First-principles data

Crystal, Space group, System, Method, Remark, Formation energy [eV]
trigonal Si4Ge3Sn, "P3m1, #156", "neutral germanium-site vacancy (V_Ge) (next to 4 Si), 32-atom simulation cell, with respect to the elemental phases", PET-OMAD-S (machine-learned potential), -, 3.36
orthorhombic magnesium zinc oxide MgZnO2, "Pmc21, #26", "neutral oxygen-site vacancy (V_O) (site 2 of 2), 32-atom simulation cell, with respect to the elemental phases", DFT-PBEsol, -, 4.73
CdZnSiO4, I212121, "neutral O vacancy (site 1 of 2), 28-atom cell, from the pure elements", MACE-MPA-0 (machine-learned potential), -, 4.93
CuGaS2, Pmn21, "neutral S vacancy (next to 1 Cu and 3 Ga), 32-atom cell, from the pure elements", DFT-PBE, -, 2.15
orthorhombic Ti3N2O3, "Cmcm, #63", "neutral interstitial lithium (Li_i), 48-atom simulation cell, with respect to the elemental phases", DFT-PBEsol, -, -1.54
alpha-thorium disilicide, -, "neutral thorium-site vacancy (V_Th), supercell of 30 atoms, under thorium-rich conditions", DFT-r2SCAN, -, 3.69
rhombohedral lithium tantalum niobium oxide Li2TaNbO6, "R3, #146", "neutral niobium-site vacancy (V_Nb), 40-atom simulation cell, with respect to the elemental phases", DFT-PBEsol, -, 17.89
monoclinic PtNiGeSi, "Pm, #6", "neutral antisite nickel on the germanium sublattice (Ni_Ge) (8-fold site), 32-atom simulation cell, with respect to the elemental phases", MACE-MPA-0 (machine-learned potential), -, 0.84
K2TaNbO6, Pm, "neutral O vacancy (site 5 of 5), 30-atom cell, from the pure elements", SevenNet-0+D3(BJ) (machine-learned potential), -, 4.92
trigonal WMoS3Se, "P3m1, #156", "neutral tungsten-site vacancy (V_W), 24-atom simulation cell, with respect to the elemental phases", rVV10, doubtful: it includes the strain energy of another functional's geometry, 5.53
titanium(IV) selenide, -, "neutral titanium-site vacancy (V_Ti) in a sheet, supercell of 36 atoms, under titanium-rich conditions", DFT-PBE, doubtful, 5.77
tetragonal hafnium monocarbide, "I4/mmm, #139", "neutral hafnium-site vacancy (V_Hf), 32-atom supercell at +1% equibiaxial strain parallel to (001), Hf-rich growth conditions", DFT-PBEsol, -, 9.47
tetragonal hafnium silicon selenide, "P4/nmm, #129", "neutral selenium-site vacancy (V_Se), 24-atom simulation cell, with respect to the elemental phases", DFT-PBE, -, 3.63
HfTaNbC3, P3m1, "neutral Hf-on-Nb antisite, 24-atom cell, from the pure elements", DFT-r2SCAN, -, -1.02
GeIn2Te4, -, "neutral germanium-site vacancy (V_Ge) in a sheet, 28-atom simulation cell, with respect to the elemental phases", DFT-r2SCAN, -, 0.72
rhombohedral NbSiC2, "R3m, #160", "neutral antisite niobium on the silicon sublattice (Nb_Si), 28-atom simulation cell, with respect to the elemental phases", PET-OMAD-S (machine-learned potential), -, 0.36
hexagonal boron nitride, "P-6m2, #187", "neutral native nitrogen interstitial (N_i), supercell of 36 atoms, under nitrogen-rich conditions", rev-vdW-DF2, -, 5.06
tetragonal hafnium zirconate, "P-4m2, #115", "neutral native hafnium interstitial (Hf_i), 24-atom simulation cell, with respect to the elemental phases", DFT-PBE, doubtful, 4.11
orthorhombic Hf4CN3, "Cmmm, #65", "neutral nitrogen-site vacancy (V_N) (site 2 of 2), 32-atom simulation cell, with respect to the elemental phases", DFT-PBE, doubtful, 3.21
cubic strontium titanium oxide, -, "neutral oxygen-site vacancy (V_O), 40-atom simulation cell, with respect to the elemental phases", r²SCAN+rVV10, doubtful, 6.11
trigonal indium gallium selenide InGaSe2, "P3m1, #156", "neutral selenium-site vacancy (V_Se) (site 1 of 6), 36-atom simulation cell, with respect to the elemental phases", MACE-MPA-0+D3(BJ) (machine-learned potential), -, 2.90
GeSi5N8, I-4, "neutral Si vacancy (site 2 of 2), 28-atom cell, from the pure elements", DFT-PBEsol, doubtful: it includes the strain energy of another functional's geometry, 10.74
TaNiSi, F-43m, "neutral Si vacancy, 24-atom cell, from the pure elements", PET-OMat-S (machine-learned potential), -, 1.75
NiAl4, R-3m, "neutral Al interstitial, 35-atom cell, Al-rich", SevenNet-0 (machine-learned potential), -, 1.42
monoclinic HfTaSe3Te, "Pm, #6", "neutral selenium-site vacancy (V_Se) (site 4 of 6), 24-atom simulation cell, with respect to the elemental phases", DFT-PBE, doubtful: it includes the strain energy of another functional's geometry, 3.45
cubic magnesium metal, "Fm-3m, #225", "neutral native magnesium interstitial (Mg_i), 27-atom simulation cell, with respect to the elemental phases", r²SCAN+D3(BJ), doubtful: it includes the strain energy of another functional's geometry, 2.50
D03 trimanganese silicide, -, "neutral antisite manganese on the silicon sublattice (Mn_Si), supercell of 32 atoms, under manganese-rich conditions", LAK, doubtful: it includes the strain energy of another functional's geometry, 2.00
trigonal gallium aluminum arsenide Ga2AlAs3, "P3m1, #156", "neutral gallium-site vacancy (V_Ga) (site 1 of 2), 24-atom simulation cell, with respect to the elemental phases", MACE-MPA-0+D3(BJ) (machine-learned potential), -, 2.77
willemite-II trisilicon tetranitride, -, "neutral silicon-site vacancy (V_Si), supercell of 28 atoms, under nitrogen-rich conditions", TPSS, doubtful: it includes the strain energy of another functional's geometry, 7.74
YScInN3, P3m1, "neutral N interstitial, 24-atom cell, from the pure elements", MACE-MPA-0 (machine-learned potential), -, 2.56
monoclinic W4MoS5Se5, "Cm, #8", "neutral antisite sulfur on the selenium sublattice (S_Se) (site 4 of 5), 30-atom simulation cell, with respect to the elemental phases", DFT-PBEsol, doubtful: it includes the strain energy of another functional's geometry, -0.68
rhombohedral In2SeS, "R3m, #160", "neutral native indium interstitial (In_i), 28-atom simulation cell, with respect to the elemental phases", DFT (LDA), doubtful: it includes the strain energy of another functional's geometry, 1.21